Simulation summary

With r2SCAN meta-GGA, we obtain for ZnSnSi4O10 (P4/ncc) an electron mass (in the ab plane) of 9.6 m_e and an electron mass (along c) of 4.9 m_e. With r²SCAN shifted to the HSE06 gap, we obtain for heptascandium decachloride (C2/m) a calculated onset above band gap of 0.00 eV, an onset of direct absorption at 10 per μm of 1.27 eV, a direct absorption at 589 nm of 30 per μm and an efficiency of an ideal solar cell 0.5 μm thick by direct absorption of 16.4 %. Calculations on ScNa₂F₅ (Cmcm) with r²SCAN shifted to the HSE06 gap yield a refractive index at 589 nm (along a) of 1.35, a refractive index at 589 nm (along b) of 1.37 and a refractive index at 589 nm (along c) of 1.38. With r2SCAN meta-GGA, we obtain for MoRh5Pt2 (Pbam) a states at the Fermi level per eV per atom of its element (Mo 4d) of 0.58, a states at the Fermi level per eV per atom of its element (Rh 4d) of 1.17 and a states at the Fermi level per eV per atom of its element (Pt 5d) of 0.69.